Calculated properties

* Ga3In3N4As2 (Cm), neutral missing indium atom (next to 1 As and 3 N), 36-site supercell: r2SCAN+D4 density of states within about 0.4 eV of the Fermi energy 0.113 states/eV per atom
* V4Ti3Zr3Si6 (Amm2), neutral missing silicon atom (next to 2 Si, 2 Ti, 4 V and 3 Zr), 32-site supercell: PBEsol (remark: doubtful: the average over energy may be far from the value at the Fermi level itself, and can even change the other way) density of states within about 0.4 eV of the Fermi energy 0.750 states/eV per atom
* Pt2B (P63/mmc), platinum-site lithium, with 6.25% lithium: r2SCAN+SOC density of states within about 0.4 eV of the Fermi energy 0.427 states/eV per atom
* Y8CTe3S3 (R-3m), neutral Te-on-Y antisite (5-fold site), 30-atom cell: LDA density of states within about 0.4 eV of the Fermi energy 0.441 states/eV per atom
* W3Nb (Immm): r2SCAN+SOC density of states within about 0.4 eV of the Fermi energy 0.380 states/eV per atom
* B2 CoAl (Pm-3m), V substituting for Al, 1 in 16: r2SCAN+rVV10 density of states within about 0.4 eV of the Fermi energy 0.602 states/eV per atom
* columbium carbide (Amm2): LDA density of states within about 0.4 eV of the Fermi energy 0.765 states/eV per atom
* Ga4CoRuSc3 (P3), neutral native cobalt interstitial, 27-site supercell: HSE12s density of states within about 0.4 eV of the Fermi energy 0.354 states/eV per atom
* Ti4C3Ge MAX phase: LDA density of states within about 0.4 eV of the Fermi energy 0.271 states/eV per atom
* AlGa3Ni3Pd (R3), neutral palladium-on-aluminum antisite defect, 32-site supercell: BEEF-vdW density of states within about 0.4 eV of the Fermi energy 0.450 states/eV per atom
* InCu3Au (C2/c), indium-site silver, sublattice concentration 1/6: r²SCAN density of states within about 0.4 eV of the Fermi energy 0.278 states/eV per atom
* Cu2AuLa2 (P4/mbm), copper-site zinc, sublattice concentration 1/12: HSE06 density of states within about 0.4 eV of the Fermi energy 0.651 states/eV per atom
* Al4CoRh2 (P4/mmm): LDA density of states within about 0.4 eV of the Fermi energy 0.454 states/eV per atom
* Si3CGe2 (Cm), neutral missing carbon atom, 36-site supercell: GFN1-xTB (tight binding) density of states within about 0.4 eV of the Fermi energy 0.199 states/eV per atom
* Si4CGe3 (Pmm2): r²SCAN density of states within about 0.4 eV of the Fermi energy 0.062 states/eV per atom
* RhTiP (P31m): HSEsol density of states within about 0.4 eV of the Fermi energy 0.405 states/eV per atom
* Ti2As (P31m), titanium-site niobium (12-fold site), sublattice concentration 1/18: optB86b-vdW density of states within about 0.4 eV of the Fermi energy 0.952 states/eV per atom
* γ-Nb4N3 (I4/mmm), Ta substituting for Nb (5-fold site), 1 in 20: r²SCAN density of states within about 0.4 eV of the Fermi energy 0.374 states/eV per atom
* cubic FeBaO3 (Pm-3m): LDA density of states within about 0.4 eV of the Fermi energy 0.281 states/eV per atom, spin polarisation near the Fermi level -21.61 %, highest spin moment of any atom 2.826 μB
* CoRuMgSi (F-43m), neutral cobalt-on-ruthenium antisite defect, 32-site supercell: PBEsol density of states within about 0.4 eV of the Fermi energy 0.630 states/eV per atom
* platinum (Fm-3m), substitutional silicon impurity, sublattice concentration 1/27: PBEsol density of states within about 0.4 eV of the Fermi energy 1.315 states/eV per atom
* In3Al2Cu3Ni2 (Cm): HSE06 density of states within about 0.4 eV of the Fermi energy 0.243 states/eV per atom
* ZnNiPd2 (Fm-3m), neutral missing zinc atom, 32-site supercell: PBEsol (remark: doubtful: the average over energy may be far from the value at the Fermi level itself, and can even change the other way) density of states within about 0.4 eV of the Fermi energy 1.240 states/eV per atom, spin polarisation near the Fermi level -53.09 %
* Au2Y2Si3 (P21/m), neutral missing silicon atom (6-fold site), 28-site supercell: r²SCAN density of states within about 0.4 eV of the Fermi energy 0.286 states/eV per atom